Formula, Case, Method, Remark, Result
"thermal (plasma-free) ALD of Mo on Mo(111), MoCl4 + B2H6 chemistry", "doses: 10 Pa for 2 s then 100 Pa for 10 s, with 5 s purges", a mean-field microkinetic model on rev-vdW-DF2 (worse than guessing on published processes), "this model missed its lab check; saturation is unsure, as dense layers rebuild the surface; no growth of Mo, with solid MoB2 favoured; that may be false, as this functional puts deposition too far uphill", net Mo GPC at 100 °C 0.00 atoms/nm²
"thermal ALD MoSi2 grown on Si-terminated (10-11) hexagonal MoSi2 with MoCl4, Si2Cl6 and H2 dosed in that order", "doses: 10 Pa for 2 s then 100 Pa for 10 s then 100 Pa for 10 s, with 5 s purges", a mean-field microkinetic model on rev-vdW-DF2 (worse than guessing on published processes), "this model missed its lab check; some by-products' volatility is assumed; saturation is unsure, as dense layers rebuild the surface; self-limited growth, off the film's composition", net Mo GPC at 200 °C 0.19 atoms/nm²; net Si GPC at 200 °C 0.00 atoms/nm²; net Mo GPC at 300 °C 1.3 atoms/nm²; net Si GPC at 300 °C 0.00 atoms/nm²; net Mo GPC at 400 °C 1.6 atoms/nm²; net Si GPC at 400 °C 0.034 atoms/nm²